GaN/a-Al0.5Zr0.5O1.5N0.17 interface | r2SCAN with hybrid band edges (remark: a learned potential made the glass) | hole barrier 0.527 eV
BaSnO3(100)/InP(100) heterojunction, coincidence cell 2 | r2SCAN+rVV10 with HSE06 band edges | valence offset (film less substrate) -2.05 eV | conduction offset (film less substrate) -0.849 eV